{"formula": "hydroxylated monoclinic ZrO2(-111), with 4.5 bridging OH per nm²", "case": "reaction O-H* + MoO2Cl2 → O-MoO2Cl* + HCl at a full inhibitor layer of butanal (bound by butanal + H* → C4H9O*; 3.0 per nm²), less one molecule per cell,, 1.33 nm² cell", "xc": "rev-vdW-DF2//r2SCAN+rVV10", "remark": "not checked against measurements; from a constrained structure, not a true saddle; the products lie above the transition state", "transition-state energy (relative to the separated reactants) [eV]": -1.07, "shift of the transition-state energy by the inhibitor (inhibited less uninhibited surface, each at its best site) [eV]": 0.64}
{"formula": "InGaZnO4", "sg": "P2/m", "case": "Ga on Zn's site next to N on O's site, Ga and Zn ordered in rows, charge 0, on the O site with 2 Ga at 1.89 to 1.90 Å and 2 Zn at 1.99 to 2.34 Å, atom: O with 1 Ga at 2.00 Å and 3 In at 2.17 to 2.19 Å, 2.0 Å from the defect", "xc": "HSE06 ΔSCF on r2SCAN geometries", "remark": "such values missed their lab check", "core-level O 1s binding-energy shift (relative to the same site in the perfect crystal) [eV]": 0.07, "core-level O 1s binding-energy shift (relative to the mean over O's sites in the perfect crystal) [eV]": -0.17}
{"formula": "YAG (YAG)", "case": "Al-site Ru, lattice site of multiplicity 16 and Wyckoff letter a, bonded to 6 O, bond lengths averaging 1.92 Å", "xc": "HSE06", "emission width at 300 K (electron capture at charge +1) [eV]": 0.67}
{"formula": "peroxy linkage formed by self-trapped holes (charge state +2) in an amorphous oxide of In and Ga in the atomic ratio 2:1", "case": "localized within a few Å of an O site at the valence band maximum, originally coordinated by one Ga (1.94 Å) and two In (2.14, 2.14 Å)", "xc": "r2SCAN", "remark": "a learned potential made the glass; not checked against measurements, and a related check on crystals missed; a single hole may be bound too weakly; one site in one model", "effective correlation energy U [eV]": -0.42}
{"formula": "iridium adatom on copper (110)", "xc": "r2SCAN+rVV10", "remark": "the adatom is metastable, as it's lower once it enters or rearranges the surface", "energy change on exchange with a surface atom [eV]": -0.635}
{"formula": "glassy phosphosilicate network of composition Si₃₂P₄O₇₄ with 0.125 P atoms per Si", "case": "reaction Si-O + H2 → Si-H + H-O of one molecule with one Si-O bond, site selected as typical, Si–O distance 1.62 Å, first shell of 4 O for the attacked Si and 2 Si for the leaving O, Si–O–Si = 137°", "xc": "r2SCAN on r2SCAN+rVV10 geometries", "remark": "barely checked against measurements; the glass is a bond-switching model; probably about 0.2 eV too low, to judge by coupled cluster on molecules", "transition-state energy (relative to the free gas and the empty glass) [eV]": 2.78, "activation barrier (from the molecule's lowest state beside the bond) [eV]": 2.64}
{"formula": "the Σ33 (714)[11-2] symmetric tilt grain boundary in diamond-cubic Si", "xc": "PBEsol", "remark": "not checked against measurements; may depend on the cell's size", "grain boundary energy [J/m²]": 0.512}
{"formula": "pristine NiAl(110)", "case": "N atom (bonded to 3 H, and to Al of the surface) of intact adsorbed NH3, surface concentration Γ = 1.08 nm⁻²", "xc": "r2SCAN ΔSCF on r2SCAN+rVV10 geometries", "remark": "its lab check passed, but had no case like this", "core-level N 1s binding energy (from the Fermi level, calibrated to one measured line) [eV]": 400.62}
{"formula": "gaseous BH2(AsH3)⁺", "case": "singlet, cation of: (arsine)dihydridoboron", "xc": "ωB97X-D3(BJ)", "zero-point energy [eV]": 1.237, "lowest harmonic wavenumber [cm-1]": 41, "highest harmonic wavenumber [cm-1]": 2830}
{"formula": "the reaction W((CH3)3CN)2* + O* → W(CH3C(CH2)(CH3)N)((CH3)3CN)* + OH* on W(110)", "xc": "harmonic transition-state theory on rev-vdW-DF2", "remark": "this method missed its lab check on barriers; a ligand is bound by another atom than usual", "log10 of the backward rate constant in s⁻¹ (300 °C, per site at unit coverages)": 5.3}
{"formula": "substrate-free alpha-Al₂O₃ film (R3̄c corundum) with (011̄2) orientation and 8 layers of cations", "case": "Miller indices based on a 4.8 × 4.8 × 13.0 Å unit cell, relaxed in-plane lattice constants, areas taken before relaxation, unpassivated", "xc": "one-shot HSE06 on r2SCAN+rVV10 orbitals and geometries", "remark": "not checked against measurements", "surface energy (mean of both faces) [J/m²]": 1.80, "energy relative to the bulk α (corundum, R-3c) phase [meV per cation]": 341.2}
{"formula": "gas-phase reaction Rh(iPr-amd)(C2H4)2 → Rh(C2H4)2 + iPr-amd", "case": "iPr-amd: N,N'-diisopropylacetamidinato", "xc": "CCSD(T)//PBE0-D3(BJ)", "remark": "not checked against measurements", "bond dissociation enthalpy at 298 K [kJ/mol]": 343.2}
{"formula": "reaction in water in which the HO₂⁻ anion oxidizes the Ge–H bond of the Ge cluster model GeH(GeH₃)₂-H", "case": "single-step oxidation in 1 M etchant, 3 extra water molecules treated explicitly", "xc": "r2SCAN-D4/SMD//B3LYP-D4", "remark": "this method missed its lab check; the change with temperature is unreliable; B3LYP-D4 and ωB97M-V disagree, so the saddle may be misplaced; ωB97M-V's barriers for Ge and SiGe are far above those from measured etch rates", "log10 of the Eyring rate per bond in s⁻¹ (80 °C, 1 mol/L of etchant)": 0.6}
{"formula": "cyclo-C(CHC)CHCHCHCH adsorbed on Co(0001)", "xc": "r2SCAN+rVV10//rev-vdW-DF2", "remark": "the same calculation in rev-vdW-DF2 missed its lab check; its magnetic state may differ from rev-vdW-DF2's", "formation energy (against CH4(g) and H2(g)) [eV]": 8.18}
{"formula": "N dangling bond with three Ga back bonds close to the interface of Al₂SiO₅ on (0001) GaN", "case": "1.1 Å into the GaN from interface 2, the N face, (000-1), of GaN against Al2SiO5, total charge 0, reaction: N• + H2 → N-H + H", "xc": "r2SCAN", "remark": "one path at one site in one model; a doubtful saddle; no saddle lies above both ends; the released atom ends up bonded, not free; not checked against measurements", "energy of the transition state relative to the neutral dangling bond alone and H2 in the gas [eV]": 0.68}
{"formula": "LaAuGe", "sg": "P63mc", "case": "r2SCAN structure", "xc": "r2SCAN + Boltzmann transport with a constant mean free path", "remark": "this method missed its lab check; the mean Hall coefficient's sign depends on the scattering that is assumed; the bands' parts of the mean Hall coefficient nearly cancel, so unequal scattering could change even its sign; so anisotropic that a polycrystal's value can lie far from the mean", "ordinary weak-field Hall coefficient at 295 K (negative if electron-like) (field along a) [×10⁻¹⁰ m³/C]": -14.8, "ordinary weak-field Hall coefficient at 295 K (negative if electron-like) (field along c) [×10⁻¹⁰ m³/C]": -2.28, "ordinary weak-field Hall coefficient at 295 K (negative if electron-like) (averaged over directions) [×10⁻¹⁰ m³/C]": -10.6}
{"formula": "tetragonal (P42/nmc) HfO₂ co-doped with 3.12 at.% Y and 3.12 at.% Ta (cation basis)", "case": "fully relaxed Hf₃₀YTaO₆₄ supercell, one special quasi-random structure", "xc": "r2SCAN+rVV10", "remark": "not checked against measurements; the cell is held, and may deform if free", "mean optical permittivity": 4.76}
{"formula": "gas-phase reaction HfCl4 + SiH(OSiH3)3 → HfHCl3 + SiCl(OSiH3)3", "case": "second reactant: a molecular model of a hydride; surface modeled: silica", "xc": "ωB97M-V//ωB97X-D3(BJ)", "remark": "another of the model's groups binds in the highest saddle, which may lie too low", "Eckart tunneling factor at the highest transition state (100 °C)": 1, "Eckart tunneling factor at the highest transition state (200 °C)": 1, "Eckart tunneling factor at the highest transition state (300 °C)": 1, "Eckart tunneling factor at the highest transition state (400 °C)": 1}
{"formula": "gaseous NbCl4(NHMe)⁺", "case": "doublet, cation of: tetrachloro(methylamido)niobium", "xc": "ωB97X-D3(BJ)", "remark": "the ion is at best metastable", "Nb-Cl distance (center to ligand) [Å]": 2.226, "Nb-N distance [Å]": 2.282, "smallest Cl-Nb-Cl angle [degrees]": 97, "largest Cl-Nb-Cl angle [degrees]": 119, "smallest Cl-Nb-N angle [degrees]": 82, "largest Cl-Nb-N angle [degrees]": 180}
{"formula": "gas-phase dissociative ionization e⁻ + SeHEt → SeEt + H⁺ + 2 e⁻", "xc": "r2SCAN-D4//ωB97X-D3(BJ)", "remark": "not checked against measurements", "thermochemical threshold energy at 0 K [eV]": 16.76}
{"formula": "amorphous Ti₃₅Al₁₅N₅₀ with one Ti atom replaced by Mo", "case": "site-averaged", "xc": "RPBE on r2SCAN geometries", "remark": "not checked against measurements; a learned potential made the glass; the electronic state varies in some hops; sites were chosen for an easy hop of the host's atom", "barrier to hop into a neighbouring Ti vacancy [eV]": 0.77}
{"formula": "pair of neutral Mg and Sr atoms in vacuum", "case": "lowest state found, E(AB) − E(A) − E(B)", "xc": "scalar-relativistic PBE0", "remark": "not checked against measurements", "interaction energy (1.8 Å apart) [eV]": 8.163, "interaction energy (2 Å apart) [eV]": 5.261, "interaction energy (2.2 Å apart) [eV]": 3.624, "interaction energy (2.4 Å apart) [eV]": 2.378, "interaction energy (2.6 Å apart) [eV]": 1.576, "interaction energy (2.8 Å apart) [eV]": 1.000}
{"formula": "gaseous SiCl(NH2)2", "case": "name: diamidochlorosilicon", "xc": "ωB97X-D3(BJ)", "Hirshfeld charge on the Si atom [e]": 0.32, "Hirshfeld charge on the Cl atom [e]": -0.17, "Hirshfeld charge on each amido ligand [e]": -0.07, "Hirshfeld spin population on the Si atom": 0.68, "Hirshfeld spin population on the Cl atom": 0.11, "Hirshfeld spin population on each amido ligand": 0.12}
{"formula": "Ga-doped wurtzite Al₀.₆₇Sc₀.₃₃N with Ga on 16.7% of cation sites", "case": "(0001) film, equibiaxial strain -3%, one SQS realization, cell contents Al₂₄Sc₁₆Ga₈N₄₈", "xc": "r2SCAN", "remark": "not checked against measurements", "static permittivity perpendicular to c (at fixed strain)": 9.48, "static permittivity along c (at fixed strain)": 11.32}